First-principles data

r²SCAN+rVV10 gives the reaction O(surface) + H2S(g) → S(surface) + H2O(g) on initially bare tetragonal SrTiO3(001), TiO2-ended, after replacing 9.9 O per nm² by S (1.21 nm^2 surface supercell) (remark: not checked against measurements; a rebuilt layer, which a real surface needn't reach) a mean energy change of the reaction on going from zero to this coverage of 0.16 eV and a mean energy of reaction for raising the coverage from 7.4 per nm² to this value of 0.14 eV.
RPBE//r²SCAN+rVV10 gives the reaction HCl(g) → HCl(surface, split or whole) on rearranged form of α-cristobalite SiO2(101) with NH2, after adsorbing 4.9 HCl per nm² (1.63 nm² cell) (remark: not checked against measurements; the surface is metastable, as it has a lower form) a mean energy change of the reaction on going from zero to this coverage of -0.57 eV and a mean energy of reaction for raising the coverage from 3.7 per nm² to this value of -0.37 eV.
rev-vdW-DF2//r²SCAN+rVV10 gives the reaction O(surface) + 2 HF(g) → 2 F(surface) + H2O(g) on bare m-ZrO2(001) in a rearranged geometry after 1:2 exchange of oxygen for fluorine at 8.4 O sites/nm² (1.07 nm^2 surface supercell) (remark: not checked against measurements; a rebuilt layer, which a real surface needn't reach) a mean energy change of the reaction on going from zero to this coverage of -1.85 eV and a mean energy of reaction for raising the coverage from 5.6 per nm² to this value of -1.26 eV.
r²SCAN+rVV10 gives the reaction HCl(g) → Cl(surface) + 1/2 H2(g) on initially bare ZrN(100), after adsorbing 4.8 Cl per nm² (0.84 nm² cell) (remark: not checked against measurements) a mean energy change of the reaction on going from zero to this coverage of -2.34 eV.
rev-vdW-DF2//r²SCAN+rVV10 gives the reaction NH3(g) → N(surface) + 3/2 H2(g) on silicon (100) surface, initially bare with p(2×2) buckled dimers, with 6.8 × 10¹⁴ N atoms/cm² adsorbed (1.18 nm^2 surface supercell) (remark: r2SCAN+rVV10 missed its lab check on metals; a rebuilt layer, which a real surface needn't reach) a mean energy change of the reaction on going from zero to this coverage of -0.38 eV.
r²SCAN+rVV10 gives the reaction 1/2 H2(g) → H(surface) on H/Ru(10-10) with 13.1 H atoms nm⁻² adsorbed on the originally clean surface (0.92 nm^2 surface supercell) (remark: this method missed its lab check; r2SCAN+rVV10's magnetism here may be an artefact) a mean energy change of the reaction on going from zero to this coverage of -0.61 eV and a mean energy of reaction for raising the coverage from 8.7 per nm² to this value of -0.53 eV.
HSE06//r²SCAN+rVV10 gives the reaction 1/2 I2(g) → I(surface) on I/InP(110) with 12.2 I atoms nm⁻² adsorbed on the originally clean surface (1.47 nm^2 surface supercell) (remark: r2SCAN+rVV10 missed its lab check on metals; a lower structure may exist; a rebuilt layer, which a real surface needn't reach) a mean energy change of the reaction on going from zero to this coverage of -0.65 eV and a mean energy of reaction for raising the coverage from 10.9 per nm² to this value of -0.08 eV.
rev-vdW-DF2//r²SCAN+rVV10 gives the reaction HCl(g) → Cl(surface) + 1/2 H2(g) on Cl/Rh(111) with 1.3 Cl atoms nm⁻² adsorbed on the originally clean surface (0.75 nm^2 surface supercell) (remark: r2SCAN+rVV10 missed its lab check; its electronic state is in doubt; r2SCAN+rVV10's magnetism here may be an artefact) a mean energy change of the reaction on going from zero to this coverage of -1.32 eV.
RPBE//r²SCAN+rVV10 predicts that the reaction HF(g) → HF(surface, split or whole) on (0001)-oriented α-Al2O3 with 7.3 HF/nm² adsorbed on a previously adsorbate-free surface (1.37 nm^2 surface supercell) (remark: not checked against measurements; a rebuilt layer, which a real surface needn't reach) has a mean energy of reaction for raising the coverage from 5.1 per nm² to this value of -1.32 eV.
HSE06//r²SCAN+rVV10 gives the reaction HF(g) → HF(surface, split or whole) on initially clean rutile GeO2(110) with 2.8 adsorbed HF molecules per nm² (1.07 nm^2 surface supercell) (remark: not checked against measurements; sensitive to the slab's thickness) a mean energy change of the reaction on going from zero to this coverage of -1.59 eV and a mean energy of reaction for raising the coverage from 1.9 per nm² to this value of -1.48 eV.
r²SCAN+rVV10 predicts that the reaction H(surface) + HF(g) → F(surface) + H2(g) on Ge(111), with one H on each top Ge atom, after replacing 2.4 H per nm² by F (1.25 nm² cell) (remark: this method missed its lab check on metals) has a mean energy change of the reaction on going from zero to this coverage of -0.40 eV and a mean energy of reaction for raising the coverage from 0.8 per nm² to this value of -0.39 eV.
RPBE//r²SCAN+rVV10 gives the reaction H2O(g) → O(surface) + H2(g) on O/Ir(100) with 3.4 O atoms nm⁻² adsorbed on the originally clean surface (1.18 nm^2 surface supercell) (remark: r2SCAN+rVV10 missed its lab check) a mean energy change of the reaction on going from zero to this coverage of 0.68 eV.
r²SCAN+rVV10 gives the reaction 1/2 H2(g) → H(surface) on H-passivated 4H-SiC(000-1), one H on each outermost C, after 12.2 H per nm² have been taken up (0.98 nm^2 surface supercell) (remark: this method missed its lab check on metals; a rebuilt layer, which a real surface needn't reach; on the hexagonally stacked one of this polytype's two terraces) a mean energy change of the reaction on going from zero to this coverage of 0.08 eV and a mean energy of reaction for raising the coverage from 8.1 per nm² to this value of -0.03 eV.
RPBE//r²SCAN+rVV10 gives the reaction Cl(g) → Cl(surface) on W(110) + 0.5 ML O (2×1, 3-fold hollow) + 10.6 Cl(ads) per nm² (1.13 nm^2 surface supercell) (remark: r2SCAN+rVV10 missed its lab check; a rebuilt layer, which a real surface needn't reach) a mean energy change of the reaction on going from zero to this coverage of -2.38 eV.
HSE06//r²SCAN+rVV10 gives the reaction 1/2 H2(g) → H(surface) on H/GaN(10-10) with 4.1 H atoms nm⁻² adsorbed on the originally clean surface (0.99 nm^2 surface supercell) (remark: not checked against measurements) a mean energy change of the reaction on going from zero to this coverage of -1.01 eV and a mean energy of reaction for raising the coverage from 2.0 per nm² to this value of -1.07 eV.
RPBE//r²SCAN+rVV10 gives the reaction Cl(g) → Cl(surface) on initially bare diamond(100), with symmetric dimers (2×1), after adsorbing 11.9 Cl per nm² (1.01 nm² cell) (remark: r2SCAN+rVV10 missed its lab check on metals; r2SCAN+rVV10's magnetism here may be an artefact) a mean energy change of the reaction on going from zero to this coverage of -2.00 eV.